DFT results

| compound | system | theory | shortest Cu–As distance around Cu (×4) [Å] | harmonic copper–arsenic stretch constant for the 4 closest arsenic atoms [eV/Å²] |
|---|---|---|---|---|
| zincblende boron arsenide | Cu substituting for B, q = -2 | HSE06 | 2.20 | 10.3 |